protonolysis channel of the gas-phase ScCl3 + CH3C(O)OH reaction leading to Sc(CH3C(O)O)Cl2 + HCl
functional: ωB97M-V//ωB97X-D3(BJ)
remark: this method missed its lab check on transition metals' reaction enthalpies
enthalpy of reaction at 298 K: -70.8 kJ mol⁻¹
ΔG_rxn (100 °C, 1 bar): -60.2 kJ mol⁻¹
ΔG_rxn (200 °C, 1 bar): -57.3 kJ mol⁻¹
ΔG_rxn (300 °C, 1 bar): -54.4 kJ mol⁻¹
ΔG_rxn (400 °C, 1 bar): -51.7 kJ mol⁻¹

aluminum diffusion along the CSL heterointerface of Cu(111) and Ti(0001), 4:3 surface unit cells, twist angle 30°, in-plane strain in Ti of -0.6% and -0.6%
functional: RPBE
remark: the same calculation in r2SCAN missed its lab check; an idealized interface
Q = E_f + E_m along [-101] (E_f = 0 if no defect must form): 1.35 eV
Q = E_f + E_m along [1-21] (E_f = 0 if no defect must form): 1.35 eV

[Ru(C5H7O2)(OH)3(H2O)] in water, octahedral, triplet, ligand bound by 2 carbonyl O; ligand, in any protonation state: acetylacetonate
functional: ωB97M-V/SMD//B3LYP-D4 with no outer waters
lowest Wiberg bond order from Ru to the ligand's carbonyl O: 0.37
highest Wiberg bond order from Ru to the ligand's carbonyl O: 0.47
lowest Wiberg index between ruthenium and a hydroxo ligand: 0.65
largest Ru–O(hydroxo) Wiberg bond index: 0.69
WBI for the Ru–O_water bond: 0.28

the first transition state in the aqueous oxidation of the Si-Si bond of SiF3-Si(SiH3)(GeH3)2 (a cluster model of SiGe) by H2O2, 3 further explicit waters, etchant at 1 mol/L, multistep oxidation; at this point: Si-O forms and H transfer
functional: ωB97M-V/SMD//B3LYP-D4
WBI of the Si–Si bond to the leaving group: 0.89
IAO-derived charge of the silicon center: 1.67 e
q_IAO(leaving Si): -0.18 e
Wiberg bond index of the forming Si–O bond: 0.37